Simulation summary

compound; system; functional; tungsten 5d content of the orbital containing the added electron in the relaxed negative ion [%]; fluorine 2p content of the orbital containing the added electron in the relaxed negative ion [%]; fraction of the excess-electron orbital not spanned by the occupied free-atom shells at the anion equilibrium geometry [%]; RMS orbital radius of the additional electron in the relaxed negative ion [Å]
gaseous WF5(NiPr2); name: (diisopropylamido)pentafluorotungsten; ωB97M-V//ωB97X-D3(BJ); 70; 21; 5; 1.4